First-principles data

compound, symmetry, functional, CBM effective mass [m₀]
monoclinic SnI2 (tin(II) iodide), No. 12, r²SCAN+rVV10, 0.42
cubic Rb2HgCdBr6, No. 225, r²SCAN+rVV10, 0.14
alpha-lithium magnesium nitride, No. 216, DFT (r2SCAN), 0.39
orthorhombic Ba3Pb5S8, No. 25, r²SCAN+rVV10, 0.50
orthorhombic AgGaTeSe, No. 33, r²SCAN+rVV10, 0.11
RbMgI3, P63/mmc, r²SCAN+rVV10, 0.51
orthorhombic Cs2LiInBi2, No. 72, r²SCAN+rVV10, 0.51
tetragonal LuAgS2, No. 141, DFT (r2SCAN), 0.30
Tl2Si2O7, C2/m, DFT (r2SCAN), 0.33
orthorhombic ZnAlSbSe, No. 25, r²SCAN+rVV10, 0.19
pyrochlore Mn2In2O7, -, DFT (r2SCAN), 0.42
tetragonal TlGaSe2 (thallium gallium diselenide), No. 140, r²SCAN+rVV10, 0.37